{"compound": "ordered HfSnTe₀.₅S₁.₅Se₂", "system": "nanosheet", "method": "GGA-PBEsol", "work function [eV]": 5.9}
{"compound": "TiV₂WN₄", "space_group": "Pmm2, No. 25", "system": "+0.8% (001) biaxial strain", "method": "WC", "theoretical band gap [eV]": 0.0}